First-principles data

formula & space group & method & field gradient Vzz (Mn) [×10²¹ V/m²] & field gradient's asymmetry (Mn) & quadrupole coupling size (Mn) [MHz] & highest NQR line (Mn) [MHz] \\
\hline
Hf$_{4}$MnCo$_{3}$ & Pmmm & r²SCAN & -2.59 & 0.00 & 20.6 & 6.19 \\